compound & symmetry & case & method & remark & trajectory's peak potential energy above that of the defect-free crystal [eV] \\
\hline
GaSb & F$\bar{4}$3m, #216 & PKA on the Ga sublattice, single 24.8 eV recoil along [-1 0.15 0.55] in a 144-atom cell at 0 K, 4-fold Sb coordination, launched 46° from the vector to a bonded neighbour, initial line of flight passing 1.2 Å from the Sb atom 4.9 Å ahead & HSE06 on r2SCAN geometries & not checked against measurements & 19.40 \\